DFT results

tetragonal ordered Zr0.75Ti0.25O2 (I-42m) was studied in HSE (remark: doubtful: it includes the strain energy of another functional's geometry), where its excess enthalpy over a mechanical mixture of P42/nmc ZrO2 and P42/nmc TiO2 equals -31.36 meV per atom. Within GGA-PBEsol, tetragonal ordered Zr0.5Ti0.5O2 (I41/a) (remark: doubtful: the cell and its end members may not have kept one structure) is found to have an excess enthalpy over a mechanical mixture of P42/nmc ZrO2 and P42/nmc TiO2 of -54.73 meV per atom.